Calculated properties

solid Al(C9H19N2)2Cl (C9H19N2 has SMILES CCC(=NC(C)C)[N-]C(C)C) (molecular solid, C2/c, 2 f.u. per primitive cell) was studied in rev-vdW-DF2, where its mean Al-Cl bond length equals 2.219 Å, its mean Al-N bond length equals 1.966 Å, its closest approach of carbon and hydrogen atoms in different molecules equals 2.75 Å, its closest approach of chlorine and hydrogen atoms in different molecules equals 2.82 Å, its nearest H–H distance between neighbouring molecules equals 2.24 Å and its closest approach of aluminum and carbon atoms in different molecules equals 4.34 Å.

solid Al(C7H9N)Cl3 (C7H9N has SMILES Cc1cncc(C)c1) (molecular crystal, space group P$\bar{1}$, Z = 2 in the primitive cell, hypothetical structure based on the Ga analogue) was studied in rev-vdW-DF2, where its mean Al-Cl bond length equals 2.141 Å, its mean Al-N bond length equals 1.938 Å, its closest approach of chlorine and hydrogen atoms in different molecules equals 2.81 Å, its closest approach of chlorine and carbon atoms in different molecules equals 3.42 Å, its closest approach of carbon and hydrogen atoms in different molecules equals 2.85 Å and its closest approach of chlorine and aluminum atoms in different molecules equals 4.17 Å.